Computed values

formula; space group; functional; result
Co₃Fe₃Si₂; #115; r2SCAN; "density 7.66 g/cm3; energy relative to the most stable decomposition products -18 meV atom⁻¹; cohesive energy of the solid 5.07 eV per atom; density of states at the Fermi level 0.20 per eV per atom"
Y2MgHfS6; P21/c; r2SCAN; "density 4.51 g/cm3; energy relative to the most stable decomposition products 9 meV atom⁻¹; cohesive energy of the solid 5.48 eV per atom"
KLaMg7As6; P312; r2SCAN; net magnetic moment μ 0.00 μ_B/atom
MgRu₂Si₂; #139; r2SCAN; formation energy from the elements -0.54 eV per atom